When H2 adsorbed on hydroxylated monoclinic ZrO2(-111), with 4.5 bridging OH per nm², carrying the product of O-H* + Ru(EtCp)2 → O-Ru(EtCp)* + EtCpH (1.33 nm² cell) is calculated with r²SCAN+rVV10 (remark: the precursor's own reaction is doubtful), the shortest hydrogen–ruthenium distance, from the molecule to the surface is 1.74 Å, the greatest lengthening of any hydrogen–hydrogen bond in the molecule upon adsorption is 14 % and the net QTAIM (Bader) charge of the adsorbed species is -0.02 e.

When bis(diethylamino)silane adsorbed on a full inhibitor layer of (dimethylamino)trimethylsilane (bound by SiMe3(NMe2) → SiC5H14N* + ½ H2; 1.9 per nm²), less one molecule per cell, on bare Ru(0001) (1.57 nm² cell) is calculated with r²SCAN+rVV10 (remark: the inhibitors move aside, over an unknown barrier), the shortest hydrogen–ruthenium distance, from the molecule to the surface is 1.66 Å, the shortest silicon–ruthenium distance, from the molecule to the surface is 2.34 Å, the vertical distance of the precursor's Si above the undisturbed layer's highest heavy atom is -2.7 Å and the net QTAIM (Bader) charge of the adsorbed species is 0.09 e.